CdZnGe₂As₄ (#121); HSE06 hybrid DFT; calculated band gap: 0.00 eV
K₂PbZnO₄ (#13); r2SCAN meta-GGA; calculated band gap: 1.62 eV
CsLiBa₂Th₄N₃F₁₃ (#65); r2SCAN+rVV10; calculated band gap: 3.09 eV
Zr2HSe (P4/nmm); r2SCAN+rVV10; calculated band gap: 0.00 eV
NbReO6 (P21/m); HSE06 hybrid DFT; calculated band gap: 2.17 eV
Ca₆C₉H₉I₂Br₁₀ (#147); r2SCAN meta-GGA; calculated band gap: 2.36 eV
Ba₁₃CaAcBi₇In₆O₄₂ (#146); r2SCANh; calculated band gap: 1.79 eV
In₂TeSe₄ (#87); an optimally tuned hybrid with spin-orbit coupling; calculated band gap: 2.08 eV
Ho₃TaO₇ (#1); HSE06 hybrid DFT (remark: 4f levels left out); calculated band gap: 5.16 eV
KNa₅Ra₃Ba₆Hg₃As₆S₆ (#157); r2SCAN meta-GGA; calculated band gap: 1.32 eV
CdIn₂SiP₄ (#121); HSE06 hybrid DFT; calculated band gap: 2.07 eV
Ba₁₆Hf₈S₃₅ (#1); HSE06 hybrid DFT; calculated band gap: 0.10 eV
CdPdSn₂O₆ (#65); DD-r2SCANH with spin-orbit coupling; calculated band gap: 1.90 eV
La₄N₂S₃ (#58); HSE06 hybrid DFT; calculated band gap: 1.95 eV
Ba₇LaTa₁₅TcO₄₈ (#143); HSE06 hybrid DFT; calculated band gap: 3.78 eV
CoNiSi₂ (#31); r2SCAN meta-GGA; calculated band gap: 0.00 eV
Sr₄SiSe₂ (#122), start: r²SCAN; GW (G0W0@r2SCAN); calculated band gap: 1.69 eV
barium pyroarsenate (#2); HSE06 hybrid DFT; calculated band gap: 5.60 eV
ZnSc2Ga2O7 (P63mc); TASK; calculated band gap: 3.91 eV
MgSc₂O₄ (#227); HSE06 hybrid DFT; calculated band gap: 5.72 eV
La₃Al₂Se₇ (#143); HSE06 hybrid DFT; calculated band gap: 1.98 eV
Sr₄Sb₆O₁₉ (#201); HSE06 hybrid DFT; calculated band gap: 4.05 eV
Cs₆SiTeF₈ (#225); HSE06 hybrid DFT; calculated band gap: 3.45 eV
Sn₂WO₅ (#12); HSE06 hybrid DFT; calculated band gap: 3.19 eV
hafnium molybdate (#163); HSE06 hybrid DFT; calculated band gap: 4.72 eV
NaSr5GeSe5 (Cm); HSE06 hybrid DFT; calculated band gap: 1.98 eV
CaMg₃O₄ (#166); HSE06 hybrid DFT; calculated band gap: 6.08 eV
Pt₂GeAsS₂ (#4); r2SCAN meta-GGA; calculated band gap: 0.00 eV
Cr2HfO8 (P-1); HSE06 hybrid DFT; calculated band gap: 3.25 eV
Na2SnS3 (C2/m); HSE06 hybrid DFT; calculated band gap: 2.61 eV
InGaAsP (R3m); r2SCAN meta-GGA; calculated band gap: 0.75 eV
RbY₇Te₂₀ (#20); r2SCAN+rVV10; calculated band gap: 0.24 eV